## a free-standing (110) film of 8 cation layers cut from monoclinic (P21/c) Hf0.5Zr0.5O2, Hf and Zr in alternate planes, at -1.5% biaxial strain, bare
one-shot HSE06 on r²SCAN+rVV10 orbitals and geometries results
remark: this method missed its lab check; the k-mesh can miss a band edge
ionisation energy (from the bulk band edge, face with the higher vacuum level): 7.01 eV
ionisation energy (from the bulk band edge, face with the lower vacuum level): 6.96 eV

## freestanding (111)-oriented HfO₂ thin film 5 cation layers thick, cut from the ferroelectric orthorhombic Pca2_1 phase, polar axis ∥ c, double-sided H₂O adsorption at 4 per 45 Å² per face
r²SCAN+rVV10 results
remark: not checked against measurements; some molecules are loosely bound and turn easily; sensitive to the arrangement of H; the k-mesh can miss a band edge
ionisation energy (polarization's positive face): 4.29 eV
ionisation energy (polarization's negative face): 6.04 eV
electron affinity (polarization's positive face): 0.93 eV
electron affinity (polarization's negative face): 2.69 eV
calculated band gap (counting any surface states): 3.36 eV

## free-standing (1̄11) slab of monoclinic (P21/c) ZrO₂ with 5 cation layers, exchange of one O for 2 F on both faces, 4 per face per 44 Å² cell
r²SCAN+rVV10 results
remark: the same calculation in HSE06 missed its lab check; the k-mesh can miss a band edge
ionisation energy (from the bulk band edge, mean of both faces): 9.76 eV